Ti3Te2 (I4/mmm), sheet, 1 layer
functional: HSE06+D3(BJ)
theoretical bandgap: 0.0 eV

GaF3 (R-3m)
functional: LDA
isotropic shear modulus μ (Hill approximation): 60.09 GPa
VRH Young's modulus: 156.7 GPa
VRH Poisson's ratio: 0.304
speed of sound (longitudinal, polycrystalline): 7.290 km/s
aggregate shear-wave velocity VS: 3.870 km/s
Debye temperature derived from elastic moduli: 546.1 K

Hf3Pt2Ag3 (P-62m, no. 189)
functional: r2SCAN-L
cell volume per atom: 19 A^3/atom

Hf4TaC3N2 (Cm, no. 8), neutral Hf vacancy (VHf) (site 2 of 4), pure-element reservoirs, 30-atom supercell
functional: r2SCAN+D3(BJ)-ATM
E_f: 5.4 eV

Y3Ga2Sn2 (C2/m)
functional: HSE06
formation enthalpy: -0.8 eV per atom

In4Al3P6As (P1, no. 1), neutral In vacancy (VIn) (site 1 of 4), pure-element reservoirs, 28-atom supercell
functional: LDA
remark: doubtful: it includes the strain energy of another functional's geometry
E_f: 4.4 eV

NbSiSb (P4/nmm, no. 129), (101)-oriented surface, 6.6 Å thin film
functional: HSE06
electronic DOS in a window of about ±0.2 eV centered on the Fermi energy: 0.634 states/eV per atom

Ti3Rh2Pd (P4/mmm, no. 123), (110)-oriented surface, 8.2 Å thin film
functional: PBEsol
γ_surf: 2.1 J/m²

vanadium(II) oxide (R-3m, no. 166), (11-20)-oriented surface, 6.6 Å thin film
functional: r2SCAN
workfunction: 4.2 eV

tetragonal caesium pertechnetate, (001)-oriented surface, 13.9 Å thin film
functional: HSE12s
VBM depth below vacuum: 8.8 eV

MgH4O2I2 (C2/m, no. 12), Se dopant on an I site (SeI), substituted fraction x = 1/6
functional: WC
net spin magnetization integrated over the cell: 1.001 μB
largest local spin magnetic moment μ_spin: 0.362 μB

Re4Al11 (P-1), neutral Re-on-Al antisite (site 5 of 6), 30-atom cell, Re-rich
functional: r2SCAN
E_f: 1.4 eV

Zn2Si3O8 (C2/m, no. 12), neutral Si interstitial (Si_i), pure-element reservoirs, 26-atom supercell
functional: HSE06
remark: doubtful: it includes the strain energy of another functional's geometry
E_f: 3.9 eV

SrMg8Zn4 (C2/m, no. 12), neutral Zn vacancy (VZn), pure-element reservoirs, 26-atom supercell
functional: mBEEF
remark: doubtful: it includes the strain energy of another functional's geometry
E_f: 1.2 eV

pyrite-type palladium dinitride, Ca dopant on a Pd site (CaPd), substituted fraction x = 1/8
functional: HSE06
remark: doubtful: it includes the strain energy of another functional's geometry
substitution energy: -2.8 eV

zinc(II) sulfide (Cm, no. 8)
functional: DD-RSH-CAM
theoretical max. energy gap near EF: 4.123 eV
theoretical electronic gap between occupied and empty levels: 4.123 eV
measured: ZnS (phase not stated): band gap 3.68 eV (300 K)

MnFeSn4 (I422, no. 97), (100)-oriented surface, 6.5 Å thin film
functional: PET-OMat-S (machine-learned potential)
γ_surf: 0.8 J/m²

Si5Ge4Sn (C2, no. 5)
functional: GFN1-xTB (tight binding)
isotropic shear modulus μ (Hill approximation): 38.97 GPa
VRH Young's modulus: 100.4 GPa
VRH Poisson's ratio: 0.288
empirical Vickers hardness estimate: 5.885 GPa

Ta2N (P-31m)
functional: PET-MAD-S 1.6 (machine-learned potential)
cell volume per atom: 13 A^3/atom

Ta2Nb2Cr3 (P3m1, no. 156)
functional: MS-B86bl
remark: doubtful: it includes the strain energy of another functional's geometry
enthalpy of mixing ΔH_mix from the P6/mmm end members Ta4Cr3 and Nb4Cr3: 0.101 meV atom⁻¹

ScTiNi (P-62m, no. 189)
functional: SevenNet-0 (machine-learned potential)
B0: 109 GPa

SrTe3 (P-421m, no. 113), (100)-oriented surface, 15.5 Å thin film
functional: HISS
remark: doubtful: it includes the strain energy of another functional's geometry
γ_surf: 0.1 J/m²

AmP (Fm-3m), (001) surface, 16.8 Å film
functional: LDA
workfunction: 3.9 eV

VPt4Pd2 (C2/m, no. 12), (100)-oriented surface, 8.6 Å thin film
functional: PBEsol
theoretical bandgap: 0.0 eV

Ti15In6Bi2As (Fmmm, no. 69)
functional: HSE12
theoretical bandgap: 0.0 eV

rhombohedral yttrium oxide chloride, Br dopant on a Cl site (BrCl), substituted fraction x = 1/8
functional: DD-RSH-CAM
theoretical max. energy gap near EF: 7.274 eV
theoretical electronic gap between occupied and empty levels: 7.274 eV

RbCdBiBr2Cl4 (C2, no. 5)
functional: PBEsol
cell volume per atom: 34 A^3/atom

MgZrPtPd (F-43m, no. 216), (110)-oriented surface, 9.2 Å thin film
functional: rMS-RPBEl
remark: doubtful
electronic DOS in a window of about ±0.2 eV centered on the Fermi energy: 0.633 states/eV per atom

NbV2C2 (R-3m, no. 166), (11-20)-oriented surface, 9.0 Å thin film
functional: PBEsol
workfunction: 3.7 eV

CaHg2 (P6/mmm, no. 191), (11-20)-oriented surface, 12.2 Å thin film
functional: BLYP
workfunction: 2.3 eV

Cs2TcBr6 (Fm-3m, no. 225), (110)-oriented surface, 7.4 Å thin film
functional: r2SCAN
electronic DOS in a window of about ±0.2 eV centered on the Fermi energy: 1.659 states/eV per atom

Ca2Pd3NiAs4 (P-4m2, no. 115)
functional: optB86b-vdW
electronic DOS in a window of about ±0.4 eV centered on the Fermi energy: 0.520 states/eV per atom